Hf₅Si₃ in P6₃/mcm, Sb_Si defect, substituted fraction x = 1/12
functional: MS1
remark: doubtful: it includes the strain energy of another functional's geometry
energy of substitution: 0.59 eV

BaCu2P4 in Fddd, O substituting for P, 1 in 24
functional: WC
remark: doubtful: it includes the strain energy of another functional's geometry
energy of substitution: -1.18 eV

VMoO5 in P4/n, Au substituting for Mo, 1 in 4
functional: vdW-DF-cx
remark: doubtful: it includes the strain energy of another functional's geometry
energy of substitution: 6.48 eV

WMo₂Cr in P4mm, Re_W defect, substituted fraction x = 1/8
functional: SCAN+rVV10
remark: doubtful: it includes the strain energy of another functional's geometry
energy of substitution: -0.07 eV